DFT results

Task: estimate the r²SCAN+rVV10 result for the reaction P-O + CH3OH → P-OCH3 + H-O of one molecule with one P-O bond in B/P co-doped amorphous silica (3 B and 2 P per 14 Si, Si$_{28}$B$_{6}$P$_{4}$O$_{75}$ supercell) (one 1.58 Å P–O bond chosen for a low transition state, attacked P bonded to 4 O, leaving O bonded to 1 P and 1 Si at 137° to the bond, with the molecule alongside before reaction) (remark: the glass is a bond-switching model).
Answer: Bader charge of the attacked P 3.77 e, Bader charge of the leaving O -1.59 e, Bader charge of the molecule's O -1.22 e and Bader charge of the transferred H 0.65 e